DFT results

[PBEsol] SiO2(101) (α-cristobalite, 4.9 single silanols/nm²), band of the rock of CH3 bonded to C (mixed with the wag of CH2 bonded to C and Zn; C-C stretch of CH3 bonded to C; the lower in wavenumber of 2 such; one mode per cell) at the reacting site after the step O-SiMe3* + ZnEt2 → O-ZnEt* + SiMe3Et (earlier: SiMe3(NMe2) binds at O-H and loses NMe2 as HNMe2), 1.6 nm² surface cell (remark: such values missed their lab check in r2SCAN+rVV10; the product may have lower forms): harmonic wavenumber = 941 cm-1
[PBEsol] hydroxylated m-HfO2(-111) with 2.3 terminal and 2.3 bridging OH groups per nm², band of the bend of OH bonded to two Hf (mixed with the motion of the slab's own bonds; the 5th highest in wavenumber of 5 such; one mode per cell) at the reacting site before the step O-H* + RuCp2 → O-Ru(C5H5)* + CpH, 1.3 nm² surface cell (remark: such values missed their lab check in r2SCAN+rVV10): harmonic wavenumber = 573 cm-1
[PBEsol] β-Si3N4(0001) with 6.0 NH2 and 6.0 NH per nm², band of the Si-N stretch of NH2 bonded to Si (3 modes per cell) at the reacting site before the step N-H* + Ru(EtCp)(dmpd) → N-Ru(EtCp)* + Hdmpd (dmpd = 2,4-dimethylpentadienyl), 1.5 nm² cell (remark: such values missed their lab check in r2SCAN+rVV10): harmonic wavenumber (intensity-weighted mean) = 826 cm-1
[PBEsol] surface-hydroxylated α-Al2O3(1-102) with both non-bridging (4.1 nm⁻²) and bridging (4.1 nm⁻²) OH, band of the Si-O stretch of O bonded to Al and Si (mixed with the Al-O stretch of O bonded to Al and Si; one mode per cell) at the reacting site after the step O-H* + SiMe3(NMe2) → O-SiMe3* + HNMe2, 1.2 nm² surface cell (remark: such values missed their lab check in r2SCAN+rVV10; the product may have lower forms): harmonic wavenumber = 925 cm-1
[rev-vdW-DF2] adsorbate-free Si(100) with tilted dimers in a p(2×2) arrangement, band of the N-C stretch of CH2 bonded to C and N (mixed with the C-C stretch of CH3 bonded to C; the lower in wavenumber of 2 such; 2 modes per cell) at the reacting site after the step Hf(NEtMe)4 → Hf(NEtMe)3* + NEtMe*, 1.2 nm² surface cell (remark: the product may have lower forms): harmonic wavenumber (intensity-weighted mean) = 834 cm-1
[PBEsol] bare Mo(110), band of the C-H stretch of CH3 bonded to C (one mode per cell) at the reacting site after the step Pt(MeCp)Me3 → Pt(MeCp)Me2* + Me*, 1.1 nm² cell (remark: such values missed their lab check in r2SCAN+rVV10; other bonds also changed, which the equation doesn't show; the product may have lower forms): harmonic wavenumber = 2978 cm-1
[r²SCAN] wurtzite GaN (P63mc), Si on Ga's site next to a vacancy of Ga, charge -1, C1 symmetry, local vibrational mode: the 2nd highest of 6 found about its light atoms, mostly of atoms other than the defect's Si (remark: the defect has a further local mode, which wasn't calculated; may lie within the host's longitudinal optical band): harmonic wavenumber = 761 cm-1, harmonic wavenumber (³⁰Si in place of ²⁸Si at the defect's Si) = 759 cm-1
[PBEsol] bare (0001)-oriented Ru, band of the torsion of CH3 bonded to C (the higher in wavenumber of 2 such; one mode per cell) at the reacting site after the step SiH3(NiPr2) → SiH3* + NiPr2*, 1.0 nm² surface cell (remark: such values missed their lab check in r2SCAN+rVV10; the product may have lower forms): harmonic wavenumber = 346 cm-1
[HSE06 at r²SCAN's lattice] GaAs, defect pair of Si on the Ga site and Be on the Ga site, charge 0, Cs symmetry, local vibrational mode: the 3rd highest of 6: harmonic wavenumber (64-site cell, one k-point) = 436 cm-1
[RPBE] Ge, defect pair of Si on a lattice site and C on a lattice site, at the measured lattice, charge 0, C3v symmetry, local vibrational mode: the highest of 4, mainly a stretch of Si-C: harmonic wavenumber (64-site cell, one k-point) = 598 cm-1
[r²SCAN] InP, defect pair of Si on the In site and Be on the In site, charge 0, Cs symmetry, local vibrational mode: the 2nd highest of 12 found about its light atoms (remark: further local modes may be missing; the cell may be too small): harmonic wavenumber = 445 cm-1, harmonic wavenumber (64-site cell, one k-point) = 445 cm-1, harmonic wavenumber (³⁰Si in place of ²⁸Si at the defect's Si) = 444 cm-1